Simulation summary

α-cristobalite SiO2(101) surface with 4.9 single silanol groups per nm², band of the O-H stretch of OH bonded to Hf (the higher in wavenumber of 2 such; one mode per cell) at the reacting site after the step O-HfCl2(OH)* + H2O → O-HfCl(OH)2* + HCl (earlier: HfCl4 binds at O-H and loses Cl as HCl, then H2O replaces the grafted group's Cl with OH, releasing HCl), A_cell = 1.6 nm² by DFT (PBEsol) (remark: such values missed their lab check in r2SCAN+rVV10; the product may have lower forms) → harmonic normal-mode frequency 3835 cm^-1
β-Si3N4(0001) with NH2 and NH coverages of 6.0 and 6.0 nm⁻², band of the N-H stretch of weakly hydrogen-bonded NH bonded to two Si (one mode per cell) at the reacting site after the step N-H* + SiCl4 → N-SiCl3* + HCl, A_cell = 1.5 nm² by r2SCAN+rVV10 (remark: such values missed their lab check in r2SCAN+rVV10; the product may have lower forms) → harmonic normal-mode frequency 3480 cm^-1, harmonic wavenumber with deuterium substituted for hydrogen 2541 cm^-1